First-principles data

When an orthorhombic AgCu$_{6}$(100) slab in No. 71 (film 3.9 angstroms in thickness) is calculated with HSE06 (remark: doubtful), the work function is 4.26 eV.

We ran PET-MAD-S 1.6 (machine-learned potential) on a tetragonal Y$_{5}$Sn$_{3}$(101) slab in No. 140 (film 10.8 angstroms in thickness) and found that its surface energy is 1.01 J/m^2.

When Mn4CoNi3 in Fmm2 is calculated with PBEsol (remark: not the ground state; doubtful), the theoretical E$_{g}$ is 0.00 eV.

We ran rMS-RPBEl on a monoclinic K$_{2}$MgGeS$_{4}$(100) slab in No. 5 (film 10.6 angstroms in thickness) and found that its theoretical smallest valence-to-conduction band gap at the same k-point is 2.904 eV.

When a tetragonal BaSr$_{3}$S$_{4}$(110) slab in No. 123 (film 6.1 angstroms in thickness) is calculated with HSE06, the mean NN distance is 2.963 Å, the film thickness measured between the outermost atomic centers is 3.219 Å and the shortest interatomic distance is 2.920 Å.

When monoclinic Ba$_{3}$Ga$_{2}$Si$_{4}$ in No. 12 is calculated with PBEsol, the DOS near E$_{F}$ (about ±0.4 eV) is 0.434 states/eV per atom.

When a hexagonal Sr$_{3}$PdSn$_{3}$Bi$_{2}$(10$\bar{1}$0) slab in No. 189 (film 7.1 angstroms in thickness) is calculated with BEEF-vdW (remark: doubtful), the work function is 2.98 eV.

When monoclinic Ba$_{3}$Sr$_{3}$Ir$_{3}$AlGa$_{2}$ in No. 8 is calculated with SG4, the enthalpy of formation is -0.35 eV per atom.

We ran PBEsol on monoclinic Cs$_{2}$InBr$_{3}$Cl$_{2}$ in No. 8 and found that its enthalpy of formation is -1.56 eV per atom.

When Ga substituting for Al (site 1 of 3) in orthorhombic Y$_{2}$Au$_{3}$Al$_{4}$Sn in No. 21 (1 in every 12 substituted) is calculated with HISS, the DOS near E$_{F}$ (about ±0.4 eV) is 0.242 states/eV per atom.

We ran r²SCAN on a neutral Sc vacancy in Sc3PtZn3Si2 in P31m (27-atom cell) and found that its DOS near E$_{F}$ (about ±0.4 eV) is 0.407 states/eV per atom.

When Cl substituting for Te in monoclinic W$_{3}$MoSe$_{6}$Te$_{2}$ in No. 8 (1 in every 4 substituted) is calculated with r²SCAN+rVV10, the unit-cell parameter a is 6.660 Å, the b-axis length is 26.98 Å, the cell length c is 3.327 Å, the average distance from the dopant site to its 3 nearest neighbors is 2.500 Å and the volume change per atom is -2.017 %.

We ran r²SCAN on the (11-20) surface of Ag5Al3 in R3m (7.3 Å film) and found that its mean NN distance is 2.708 Å, its film thickness measured between the outermost atomic centers is 5.766 Å and its shortest interatomic distance is 2.652 Å.

We ran optB88-vdW on monoclinic In$_{3}$Ga$_{5}$Te$_{4}$Se$_{4}$ in No. 6 and found that its theoretical largest gap near E$_{F}$ is 0.490 eV and its theoretical ε(lowest unoccupied) − ε(highest occupied) is 0.490 eV.

We ran PBEsol on O substituting for C in tetragonal Mn$_{3}$GeC in No. 140 (1 in every 8 substituted) (remark: doubtful) and found that its unit-cell parameter a is 5.191 Å, its cell length c is 7.835 Å, its average distance from the dopant site to its 6 nearest neighbors is 1.937 Å and its volume change per atom is -0.672 %.

When a trigonal CsNa$_{5}$Bi$_{2}$(11$\bar{2}$0) slab in No. 156 (film 5.4 angstroms in thickness) is calculated with PBEsol, the CBM depth below vacuum is 2.41 eV.

We ran r²SCAN+rVV10 on Li substituting for Ag (next to 4 Ag, 5 Al and 4 Cu) in tetragonal Ag$_{3}$CuAl$_{3}$ in No. 107 (1 in every 15 substituted) and found that its substitution energy E$_{sub}$ is -0.48 eV.

When Zn substituting for B in hexagonal Tl$_{3}$BO$_{3}$ in No. 176 (1 in every 4 substituted) is calculated with HSE06, the theoretical largest gap near E$_{F}$ is 1.292 eV and the theoretical ε(lowest unoccupied) − ε(highest occupied) is 0.000 eV.

When a hexagonal DyCd$_{2}$(11$\bar{2}$0) slab in No. 191 (film 7.4 angstroms in thickness) is calculated with PBEsol, the net magnetization is 1.66 μB/atom.

We ran PBEsol on a tetragonal TiNb(110) slab in No. 123 (film 9.7 angstroms in thickness) and found that its surface energy is 2.18 J/m^2.

We ran HSE06 on a neutral In-on-Ga antisite (site 2 of 2) in monoclinic ScIn$_{2}$Ga$_{2}$N$_{5}$ in No. 8 (supercell of 30 atoms) and found that its theoretical largest gap near E$_{F}$ is 2.122 eV and its theoretical ε(lowest unoccupied) − ε(highest occupied) is 2.122 eV.

When Ca substituting for Ta in tetragonal TaAs in No. 109 (1 in every 18 substituted) is calculated with r²SCAN, the substitution energy E$_{sub}$ is 1.08 eV.

When a neutral vacant Sb site in trigonal Ba$_{3}$InSb$_{2}$O$_{9}$ in No. 164 (supercell of 45 atoms) is calculated with PBEsol, the DOS near E$_{F}$ (about ±0.4 eV) is 0.557 states/eV per atom.

When Ca substituting for Sr in rhombohedral SrPt$_{4}$Ga$_{2}$Al in No. 166 (1 in every 4 substituted) is calculated with r²SCAN, the unit-cell parameter a is 4.281 Å, the cell length c is 27.21 Å, the average distance from the dopant site to its 14 nearest neighbors is 3.399 Å and the volume change per atom is -1.154 %.